Within r2SCAN, a freestanding nanowire (growth direction [100], diameter 0.47 nm) of PtAl2 (platinum dialuminide) (Fm-3m) (wire stoichiometry Al4Pt2, 6 atoms in the 1D unit cell) is found to have a mean relative bond-length change Δd/d0 on relaxing the ideal bulk-truncated structure of -3.3 % and a largest center-to-center distance between atoms across the nanowire of 2.9 Å.

Al(Me-amd)Cl adsorbed on Al-terminated NiAl(100) (Me-amd: N,N'-dimethylacetamidinate) was studied in RPBE//rev-vdW-DF2 (remark: the same calculation in rev-vdW-DF2 missed its lab check), where its E_f [Al(s)/CH4(g)/NH3(g)/HCl(g)/H2(g) references] equals 1.93 eV.

Within r2SCAN, an O atom (bonded to 1 Ga and 2 Zn; 2.87 Å from the defect) at an O vacancy (charge +2; the missing O was bonded to 2 In and 2 Zn; nearest metals In at 1.8 Å, Zn at 2.0 Å, Zn at 2.3 Å, In at 3.0 Å and Ga at 3.3 Å) in amorphous oxide with a metal composition of In:Ga:Zn = 2:3:1 (remark: not checked against measurements; a learned potential made the glass; without the cell's charged background, about 0.2 eV higher per unit of positive charge; with the core hole its sign may differ) is found to have an initial-state ΔBE(O 1s) vs. the O mean in the defect-free film of -0.04 eV and an initial-state O 1s core-level binding energy shift relative to the same atom in the defect-free structure of 0.02 eV.

Within r2SCAN ΔSCF on r2SCAN+rVV10 geometries, an O atom (in Cl2MoO2; bonded to Mo) of reacted MoO2Cl2 (turned into Cl2FMoO2 (with F from the slab, on F and Sn)) on fluorinated (110)-oriented rutile SnO2 with surface F densities of 4.7 nm⁻² (terminal) and 4.7 nm⁻² (bridging) (coverage = 0.78/nm2) (remark: its lab check passed, but had no case like this; other products may be lower) is found to have an O 1s BE (vs. E_vac of the adsorbate-free surface, one-point calibration to experiment) of 537.87 eV, an O 1s relative binding energy (substrate line set to zero) of -0.78 eV, a ΔBE_initial(O 1s) vs. substrate peak of -0.68 eV and a screening component of the substrate-referenced oxygen 1s binding-energy shift of -0.10 eV.

The recoil ejection of AlF from the surface of F/Al(110) at a coverage of 2.2 atoms/nm² (T = 0 K, supercell area 0.90 nm², one trajectory following a 2.483 eV outward normal recoil of the whole AlF species, with its Al atom 1.67 Å deeper than the topmost atom and 7 Al–Al bonds to the surface) was studied in r2SCAN molecular dynamics, where its maximum magnitude of the restoring force acting on the outgoing AlF equals 1.25 eV/Å, its height gain of the AlF at peak restoring force equals 0.96 Å, its AlF exit angle relative to the normal as it clears the surface equals 8 deg, its lateral KE of the ejected AlF as it comes clear equals 0.00 eV, its rovibrational kinetic energy of AlF as it clears the surface equals 0.00 eV and its slab kinetic energy as AlF clears the surface equals 0.12 eV.

A Ga atom (bonded to 5 O; 3.96 Å from the defect) at an O vacancy holding two H (charge 0; as two H on metals; the missing O was bonded to 3 Ga; nearest metals Ga at 1.9 Å, Ga at 2.3 Å, Ga at 2.7 Å, Ga at 3.0 Å and Ga at 3.3 Å) in non-crystalline In-Ga oxide of metal composition In:Ga = 1:2 was studied in HSE06 on r2SCAN geometries (remark: such values missed their lab check; a learned potential made the glass; includes a lasting rearrangement of the glass), where its ⁷¹Ga quadrupole coupling constant (C_Q) equals -26.5 MHz.

Within HSE06-D3//r2SCAN+rVV10, ZrCp(NMe2)3 adsorbed on bare β-Ga2O3(010) (intact molecule, surface coverage 0.73 nm^-2) (remark: not checked against measurements; the surface is metastable, as it has a lower form; a bond of the surface opens) is found to have an E_slab+ads − E_slab − E_ads,free of -4.82 eV.

Within DD-PBE0 on HSE06 geometries, the (O_N + O_N) complex in h-boron nitride (P63/mmc) (at the measured lattice, charge +1, spin 1/2, about Cs symmetry, nucleus: N with 3 B at 1.43 to 1.48 Å, 2.9 Å from the atom with the most spin) is found to have an isotropic part of the nitrogen-14 hyperfine tensor of 1.22 MHz, an axial part b of the ¹⁴N hyperfine interaction (A∥ = a_iso + 2b) of 0.23 MHz, a CQ(¹⁴N) of -0.50 MHz and an integrated spin magnetization in the atom's Voronoi volume of 0.003 electrons.

the decomposition of SiI3OCH(CH3)2* into SiI2OCH(CH3)2* and I* over Si/Ti-terminated TiSi2(131) in the C54 phase (lattice constants ordered a < b < c) was studied in harmonic transition-state theory on RPBE//rev-vdW-DF2 (remark: an adsorbate has partly split; it probably has a faster way to split), where its decadic logarithm of the forward rate coefficient in s⁻¹ at 200 °C equals 12.1, its decadic logarithm of the forward rate coefficient in s⁻¹ at 300 °C equals 12.1 and its decadic logarithm of the forward rate coefficient in s⁻¹ at 400 °C equals 12.1.

Within rev-vdW-DF2, an ordered monolayer of the phosphonic acid C8H19O3P (R-PO(OH)2 → RPO3H* + ½ H2, R = octyl) on pristine (0001) facet of Ti (1-molecule cell, 4.49 molecules/nm²) (remark: this kind of calculation missed its lab check; r2SCAN+rVV10's magnetism here may be an artefact; such changes were mostly too negative; without spin, though the layer may be magnetic) is found to have a Φ_coated − Φ_uncoated of -2.15 eV.

Within harmonic transition-state theory on optB88-vdW//rev-vdW-DF2, the reaction Rh(Me-amd)(CO)2* → Rh(CH3NC(CH3)NCH2)(CO)2* + H* on Rh(111) precovered with 10.2 H per nm² (1.57 nm² cell, Me-amd: N,N'-dimethylacetamidinate) (remark: the same calculation in rev-vdW-DF2 missed its lab check on clean surfaces' barriers; a ligand is bound by another atom than usual; may be too fast, as any rise to the separated fragments isn't counted) is found to have a decadic logarithm of the forward rate coefficient in s⁻¹ at 200 °C of 7.8, a decadic logarithm of the forward rate coefficient in s⁻¹ at 300 °C of 9.0 and a decadic logarithm of the forward rate coefficient in s⁻¹ at 400 °C of 9.8.

Within rev-vdW-DF2, the transfer of one hydrogen atom from adsorbed Mo(NH3)I3 to the Mo/N-terminated β-Mo2N(001) surface to leave adsorbed Mo(NH2)I3 (remark: this method missed its lab check; close to its periodic image, so may depend on the cell's size; only an estimate, as no saddle converged) is found to have an activation energy from the adsorbed reactant of 0.53 eV.

The reaction Cr(hfac)2* + F* → Cr vacancy + CrF(hfac)2(g) at a top Cr atom (originally bonded to 5 F) on (01-12) CrF3 at the fivefold site (surface unit cell of 1.27 nm²) was studied in RPBE//r2SCAN+rVV10 (remark: not checked against measurements; a state may be metastable; includes a rearrangement of the surface), where its E_des of the etch product equals 0.42 eV.

Within HSE06 ΔSCF on r2SCAN+rVV10 geometries, a surface Ga atom (bonded to 3 As, and to F of the adsorbate; 0.4 Å below the adsorbate-free surface's top heavy atom) beside reacted XeF2 (split into Xe (with no bond to the surface), F (on Ga) and F (on As)) on pristine In0.5Ga0.5As(110) (coverage = 0.69/nm2) (remark: its lab check passed, but had no case like this; the alloy is an ordered stand-in; other products may be lower) is found to have a Ga 2p3/2 relative binding energy (substrate line set to zero) of -0.11 eV.

The point defect H_i in zincblende silicon carbide (spin state with total moment 1 μB for defect charge 0 and 0 μB for defect charge -1, metastable form of the defect at charge 0) was studied in HISS (remark: one charge is never the lowest (negative U); such barriers missed their lab check, and real ones can be far lower), where its electron capture barrier Eb (classical, CCD, initial charge state q = 0) equals 0.40 eV, its Marcus barrier for electron capture in charge state 0 equals 0.30 eV and its Marcus barrier for hole capture in charge state -1 equals 0.21 eV.

Within r2SCAN+rVV10, an isolated slab with 6 metal-atom layers built from bulk Fm-3m ZrO2 in the (100) orientation (double-sided H2O adsorption, 2 per side per 26 Å² cell) (remark: not checked against measurements; the film left that phase as it relaxed, and what it became depends on the search; sensitive to the arrangement of H) is found to have an avg. bond length of OH bound to 2 cations (higher-E_vac face) of 2.21 Å and an average Bader charge of OH bonded to 2 cations on the surface with the higher vacuum level of -0.68 e.